{"formula": "MgLiBi", "sg": "F-43m", "xc": "DFT (PBEsol)", "density of states within about 0.2 eV of the Fermi level [states/eV per atom]": 0.247, "mean Fermi velocity [10⁵ m/s]": 6.543}
{"formula": "KNa2Cl3", "sg": "Immm", "case": "(010) surface, 11.8 Å film", "xc": "PBE+D3", "theoretical band gap [eV]": 5.00}
{"formula": "ZrSn3Se8 (zirconium tin selenide)", "sg": "No. 164", "xc": "DFT-LDA", "theoretical band gap [eV]": 0.00}
{"formula": "ordered CdGe0.5Si0.5O3", "sg": "No. 146", "xc": "DFT (PBE)", "density [g/cm³]": 6.191, "mean distance to the nearest neighbour [Å]": 1.913, "lattice constant a [Å]": 5.069, "lattice constant c [Å]": 15.24, "mean distance from Cd to its 3 nearest neighbours [Å]": 2.211}
{"formula": "ZrNiSi2 (zirconium nickel silicide)", "sg": "No. 31", "case": "(010) facet, 17.2 Å film", "xc": "DFT (PBE)", "density of states within about 0.2 eV of the Fermi level [states/eV per atom]": 0.448}
{"formula": "silicon dioxide", "sg": "No. 46", "xc": "DFT (PBEsol)", "lattice constant a [Å]": 9.827, "lattice constant b [Å]": 8.641, "lattice constant c [Å]": 5.147}
{"formula": "Ti4Mo2AlSn", "sg": "R-3m", "case": "neutral Ti-on-Sn antisite, 32-atom cell", "xc": "WC", "density of states within about 0.4 eV of the Fermi level [states/eV per atom]": 0.850}
{"formula": "chromium dibromide", "sg": "No. 12", "case": "free-standing 2D crystal, 1 layer", "xc": "PBE+D3(BJ)", "remark": "not the ground state", "mean distance to the nearest neighbour [Å]": 2.529, "height between the outermost atoms [Å]": 3.047, "lattice constant a [Å]": 3.618, "lattice constant b [Å]": 7.055}